Calculated properties

compound & symmetry & system & theory & result \\
\hline
Zr$_5$Ag$_2$H$_8$ & I4/mmm, No. 139 & (001)-oriented surface & PBEsol & surface energy γ 1.67 J m⁻² \\
Zr$_{10}$Al$_{29}$ & C2/m, No. 12 & spin-restricted & r2SCAN & density 4.10 g/cm3; cohesive energy (E$_{coh}$) 4.62 eV/atom; Fermi-level density of states 0.311 per eV per atom \\
AsPSe$_3$ & P2$_1$/c, No. 14 & - & r2SCAN+rVV10 & K$_0$ 19 GPa \\
Ag3InF6 & P42/mcm & - & r2SCAN+rVV10, averaged at 300 K & average hole effective mass 3.36 m_e \\
Y$_3$NbO$_7$ & Imma, No. 74 & - & r2SCAN & net magnetization 0.00 μB/atom \\
RaTaO3 & Pm-3m & (100) surface & r2SCAN+rVV10 & surface energy γ 1.51 J m⁻² \\
Ti$_9$O$_2$N$_8$ & R$\bar{3}$m, No. 166 & - & PBEsol & net magnetization 0.00 μB/atom \\
LiNbO3-type magnesium metastannate & - & - & r2SCAN+rVV10 & K$_0$ 179 GPa \\